Calculated properties

| Crystal | Space group | System | Functional | d(N–Ti) at the defect [angstrom] |
|---|---|---|---|---|
| β-Ga2O3 | C2/m | N on O's site next to Ti on Ga's site, charge 0, at a 3-fold site of O and a 6-fold site of Ga, Cs symmetry | HSE06 at r²SCAN's lattice | 1.780 |